First-principles data

When InAlN2 in Pna21 (reaction: release_N2) is calculated with the RPA on a reaction (on r2SCAN's orbitals, with some energies from r2SCAN) (remark: from its rivals), the reaction energy for N2 release in the random phase approximation is 0.15 eV per molecule.